compound	space group	case	method	remark	maximum PF/τ at 300 K [×10¹⁰ W/(m K² s)]	maximum PF/τ at 600 K [×10¹⁰ W/(m K² s)]	maximum PF/τ at 900 K [×10¹⁰ W/(m K² s)]
CaTiTeO6	P312, No. 149	free holes	r2SCAN + SOC	The holes are so heavy that they may hop rather than move in bands, which the calculation assumes	15	19	19
Cd2SnO4	Pbam	electrons	HSE06 + SOC	-	1.9	5.1	9.3